Simulation summary

a regular O atom near the interface of SiO2 on the polar faces of 4H-SiC, 2.5 Å into the amorphous SiO2 from interface 2, the C face, (000-1), of 4H-SiC against SiO2, total charge +1, reaction: H in a bond of the channel → H on the interface's O
functional: HISS
remark: one path at one site in one model; the bonds that change differ from those named; may include a change elsewhere in the stack; not checked against measurements
energy barrier from the initial state to the transition state: 1.96 eV
ETS − EFS: 2.04 eV
energy difference between final and initial states, E_f − Ei: -0.08 eV

Si₂Ge≡Ge• centre near the SiO2/relaxed Si0.25Ge0.75(001) interface, 0.9 Å into the Si0.25Ge0.75 from interface 1, total charge 0, reaction: Ge-H + HF → Ge-F + H2
functional: DFT-r2SCAN
remark: one path at one site in one model; an end point may not be fully relaxed; not checked against measurements
energy barrier from the initial state to the transition state: 1.75 eV
ETS − EFS: 0.92 eV
energy difference between final and initial states, E_f − Ei: 0.83 eV

a Ga dangling bond (backed by three N) near the interface of Si3N4 on the polar faces of Al0.25Ga0.75N, 0.6 Å into the Al0.25Ga0.75N from interface 1, the metal face, (0001), of Al0.25Ga0.75N against Si3N4, total charge 0, reaction: Ga-H → bare Ga + H on a nearby anion
functional: RPBE
remark: one path at one site in one model; a route with other bond changes is lower; not checked against measurements
energy barrier from the initial state to the transition state: 2.46 eV

a Ga dangling bond (backed by three As) near the interface of Al2O3 on In0.5Ga0.5As(110), 1.2 Å into the In0.5Ga0.5As from interface 1, the upper (110) face of In0.5Ga0.5As against Al2O3, total charge 0, reaction: Ga• + NH3 → Ga-NH2 + H
functional: DFT-r2SCAN
remark: one path at one site in one model; the released atom ends up bonded, not free; not checked against measurements
energy barrier from the initial state to the transition state: 1.04 eV

a Ge dangling bond (backed by three O) near the interface of nitrided GeO2 on Ge(001), 5.1 Å into the amorphous GeO2 from interface 1, total charge 0, reaction: Ge• + HF → Ge-F + H
functional: LC-ωPBE
remark: one path at one site in one model; the released atom ends up bonded, not free; an end point may not be fully relaxed; more than one step, with one saddle converged; not checked against measurements
energy barrier from the initial state to the transition state: 1.72 eV

As–As bonded As dangling bond with two further Ga back-bonds, close to the Al2O3-on-As-terminated GaAs(001) interface, 1.6 Å into the GaAs from interface 2, the lower As-terminated (001) face of GaAs against Al2O3, total charge 0, reaction: As-H + H2O → As-OH + H2
functional: RPBE
remark: one path at one site in one model; a route with other bond changes is lower; an end point may not be fully relaxed; more than one step, with one saddle converged; the path dips below its start; a lower spin state wasn't relaxed; not checked against measurements
energy barrier from the initial state to the transition state: 2.34 eV

intact La–O bond near the amorphous La2O3/amorphous HfO2 interface, 0.9 Å into the amorphous HfO2 from interface 1, total charge 0, reaction: La-O + H2 → La-H + H-O
functional: r2SCAN+rVV10
remark: one path at one site in one model; the H2 is bound to the site; not checked against measurements
energy barrier from the initial state to the transition state: 0.45 eV
ETS − EFS: 0.29 eV
energy difference between final and initial states, E_f − Ei: 0.16 eV

SiO2 on Si0.75Ge0.25(110) strained to Si, Si dangling bond (backed by three Si, a centre of the Pb family) near the interface, 0.7 Å into the Si0.75Ge0.25 from interface 2, total charge -1, reaction: Si-H → H in one of that atom's back bonds
functional: HISS
remark: one path at one site in one model; a carrier stays in the bands, so the reacting atoms have another charge; the same calculation in HSE06 missed its lab check
energy barrier from the initial state to the transition state: 2.15 eV

In dangling-bond defect (2 As + 2 O backbonds) at the Al2O3/InAs(001) interface with In termination, 1.0 Å into the InAs from interface 1, the upper cation-terminated (001) face of InAs against Al2O3, total charge 0, reaction: In-H → bare In + H in a nearby bond
functional: RPBE
remark: one path at one site in one model; the bonds that change differ from those named; HSE06 and r2SCAN have different tops; a lower spin state wasn't relaxed; not checked against measurements
energy barrier from the initial state to the transition state: 1.27 eV
ETS − EFS: 1.32 eV

a regular Si-O bond near the interface of HfO2/SiO2 on Si(110), 1.0 Å into the amorphous SiO2 from interface 1, the upper (110) face of Si against SiO2, total charge 0, reaction: among the atoms of Si-O + H2, a step that breaks H-H and forms O-H and Si-H
functional: HISS
remark: one path at one site in one model; a more direct path may be much lower; may include a change elsewhere in the stack; the reactants have a lower arrangement; not checked against measurements
energy barrier from the initial state to the transition state: 1.56 eV

SiO2 on Si(001) (model 3), Si dangling bond (backed by three Si, a centre of the Pb family) near the interface, 0.9 Å into the Si from interface 1, total charge 0, reaction: Si-H + NH3 → Si-NH2 + H2
functional: RPBE
remark: one path at one site in one model; not checked against measurements
energy barrier from the initial state to the transition state: 1.20 eV
ETS − EFS: 0.99 eV
energy difference between final and initial states, E_f − Ei: 0.21 eV

Si DB backed by three N atoms near the GaN(1-100)/Si3N4 interface, 4.5 Å into the amorphous Si3N4 from interface 1, total charge 0, reaction: Si• + H2 → Si-H + H
functional: LC-ωPBE
remark: one path at one site in one model; the released atom ends up bonded, not free; not checked against measurements
energy barrier from the initial state to the transition state: 0.53 eV

intact Si–O bond near the amorphous Y2O3/amorphous SiO2 interface, 0.7 Å into the amorphous SiO2 from interface 1, total charge 0, reaction: among the atoms of Si-O + a free H atom, a step that breaks Y-O, Y-O and Si-O and forms Y-O, Y-O, Y-O and O-H
functional: r2SCAN+rVV10
remark: one path at one site in one model; a more direct path may be much lower; an end point may not be fully relaxed; may include a change elsewhere in the stack; not checked against measurements
energy barrier from the initial state to the transition state: 1.04 eV
ETS − EFS: 1.53 eV

an O vacancy near the interface of amorphous Al2O3 on amorphous SiO2, 0.9 Å into the amorphous SiO2 from interface 1, total charge +1, reaction: Si-H-Si → Si-Si + H on a nearby anion
functional: HISS
remark: one path at one site in one model; not checked against measurements
energy barrier from the initial state to the transition state: 1.40 eV
ETS − EFS: 1.35 eV
energy difference between final and initial states, E_f − Ei: 0.05 eV

near-interface Ga dangling bond backed by three N, SiO2 on the polar faces of Al0.25Ga0.75N, 0.6 Å into the Al0.25Ga0.75N from interface 1, the metal face, (0001), of Al0.25Ga0.75N against SiO2, total charge 0, reaction: among the atoms of Ga• + NH3, a step that breaks N-H and forms Ga-H
functional: LC-ωPBE
remark: one path at one site in one model; a more direct path may be much lower; not checked against measurements
energy barrier from the initial state to the transition state: 1.47 eV
ETS − EFS: 0.09 eV

V_O near the a-HfO2/a-SiO2 interface, 1.3 Å into the amorphous HfO2 from interface 2, total charge +1, reaction: H in the O vacancy → the vacancy + H on a nearby anion
functional: DFT-HSE06
remark: one path at one site in one model; not checked against measurements
energy barrier from the initial state to the transition state: 2.88 eV
ETS − EFS: 0.25 eV
energy difference between final and initial states, E_f − Ei: 2.63 eV

N dangling bond (backed by three Ga) near the interface of Al2O3 on GaN(0001), 1.0 Å into the GaN from interface 2, the N face, (000-1), of GaN against Al2O3, total charge 0, reaction: N• + H2 → N-H + H
functional: r2SCAN+rVV10
remark: one path at one site in one model; the start is hardly a minimum; the top is that of the reactants' approach, before the bond breaks; not checked against measurements
energy barrier from the initial state to the transition state: 0.00 eV

threefold-coordinated Ge atom bonded to two Ge and one O, close to the HfO2/Ge(001) interface, 0.4 Å into the Ge from interface 2, the lower (001) face of Ge against HfO2, total charge 0, reaction: Ge• + H2O → Ge-OH + H
functional: DFT-HSE06
remark: one path at one site in one model; the start was held apart, and is no minimum; the released atom ends up bonded, not free; may include a change elsewhere in the stack; more than one step, with one saddle converged; the path dips below its start; not checked against measurements
energy barrier from the initial state to the transition state: 0.79 eV

Si dangling bond backed by two Si and one Ge near the interface of the HfO2/SiO2 stack on Si0.5Ge0.5(001) strained to Si, 0.5 Å into the Si0.5Ge0.5 from interface 1, the upper (001) face of Si0.5Ge0.5 against SiO2, total charge +1, reaction: Si-H → bare Si + H in a nearby bond
functional: DFT-HSE06
remark: one path at one site in one model; a carrier stays in the bands, so the reacting atoms have another charge; this method missed its lab check
energy barrier from the initial state to the transition state: 2.54 eV

an N dangling bond (backed by three Ga) near the interface of Al2SiO5 on GaN(0001), 1.1 Å into the GaN from interface 2, the N face, (000-1), of GaN against Al2SiO5, total charge +1, reaction: among the atoms of N-H + H on an anion, a step that breaks N-H and O-H and forms N-H and O-H
functional: DFT-HSE06
remark: one path at one site in one model; a more direct path may be much lower; more than one step, with one saddle converged; the reactants have a lower arrangement; not checked against measurements
energy barrier from the initial state to the transition state: 1.79 eV

vacant oxygen site near the boundary between amorphous SiO2 and the (-201) face of β-phase Ga2O3, 6.1 Å into the β-Ga2O3 from interface 1, total charge +2, reaction: H in the O vacancy + H on a nearby anion → the vacancy + H2
functional: HISS
remark: one path at one site in one model; not checked against measurements
energy barrier from the initial state to the transition state: 1.25 eV
ETS − EFS: 0.54 eV
energy difference between final and initial states, E_f − Ei: 0.71 eV

V_O near the a-Al2O3/a-InGa3Zn2O8 interface, 1.7 Å into the amorphous InGa3Zn2O8 from interface 2, total charge +2, reaction: H in the O vacancy + H on a nearby anion → the vacancy + H2
functional: DFT-r2SCAN
remark: one path at one site in one model; may include a change elsewhere in the stack; the top is that of the reactants' approach, before the bond breaks; the reactants have a lower arrangement; not checked against measurements
energy barrier from the initial state to the transition state: 0.19 eV

V_O near the a-ZrO2/a-Al2O3 interface, 1.9 Å into the amorphous Al2O3 from interface 1, total charge 0, reaction: the O vacancy + H2 → 2 H on its cations
functional: DFT-r2SCAN
remark: one path at one site in one model; not checked against measurements
energy barrier from the initial state to the transition state: 1.11 eV
ETS − EFS: 2.40 eV
energy difference between final and initial states, E_f − Ei: -1.29 eV

O(Hf)2 dangling-bond defect near the a-HfO2/ML-WSe2 interface, 1.2 Å into the amorphous HfO2 from interface 2, total charge 0, reaction: O-H + H′2 → O-H′ + HH′
functional: r2SCAN+rVV10
remark: one path at one site in one model; an end point may not be fully relaxed; more than one step, with one saddle converged; not checked against measurements
energy barrier from the initial state to the transition state: 1.04 eV
ETS − EFS: 1.04 eV